DFT results

a single Pt adatom on Cu(110) under 1.5% of biaxial compression | transition-state theory on PBEsol with r²SCAN+rVV10's prefactor (remark: not checked against measurements) | per-path rate constant for hopping in the direction with the second-lowest barrier at 25 °C: 2.2e-24 s⁻¹ | per-path rate constant for hopping in the direction with the second-lowest barrier at 100 °C: 3.8e-17 s⁻¹ | per-path rate constant for hopping in the direction with the second-lowest barrier at 250 °C: 6.9e-09 s⁻¹ | per-path rate constant for hopping in the direction with the second-lowest barrier at 400 °C: 0.00026 s⁻¹
Si monomer on Ru(10-10) | transition-state theory on r²SCAN+rVV10 with PBEsol's prefactor (remark: this method missed its lab check on barriers; the slab's magnetism may be an artefact) | per-path rate constant for hopping in the direction with the second-lowest barrier at 25 °C: 2e-10 s⁻¹ | per-path rate constant for hopping in the direction with the second-lowest barrier at 100 °C: 6.2e-06 s⁻¹ | per-path rate constant for hopping in the direction with the second-lowest barrier at 250 °C: 0.82 s⁻¹ | per-path rate constant for hopping in the direction with the second-lowest barrier at 400 °C: 560 s⁻¹